Calculations on stannite-type Cu2ZnSiTe4 with r2SCAN+rVV10 yield a formation energy of -0.21 eV/atom.

Calculations on potassium palladium sulfide (K2PdS2) (#71) with r²SCAN yield a mass per unit volume of 3.42 g/cc, an energy above the lowest-energy combination of other phases of -71 meV atom⁻¹ and a cohesive energy (E_coh) of 3.42 eV/atom.